We ran GAM on HfSn3S8 (R-3m) and found that its volume is 24.6 Å³ per atom.
When KLuSe<sub>2</sub> (No. 164) is calculated with DFT-r2SCAN, the volume is 28.2 Å³ per atom.
When CsPbInCl<sub>6</sub> (No. 149) (under uniaxial strain of -2.4% in the [11-20] direction) is calculated with DFT-r2SCAN, the volume is 37.2 Å³ per atom.
We ran DFT-PBEsol on ordered CdGeAs<sub>0.5</sub>P<sub>1.5</sub> (No. 5) (under uniaxial strain of -1% in the [100] direction) and found that its volume is 22.7 Å³ per atom.
We ran DFT-r2SCAN on Cd<sub>3</sub>STe<sub>2</sub> (No. 44) and found that its volume is 31.6 Å³ per atom.
We ran DFT-r2SCAN on B8 beryllium selenide and found that its volume is 14.8 Å³ per atom.
When ZnIn<sub>2</sub>S<sub>2</sub>Se<sub>2</sub> (No. 1) is calculated with SCAN+rVV10, the volume is 25.1 Å³ per atom.
We ran DFT-PBEsol on CuNb<sub>2</sub>S<sub>5</sub>O (No. 1) (under uniaxial strain of +1.5% in the [010] direction) and found that its volume is 20.7 Å³ per atom.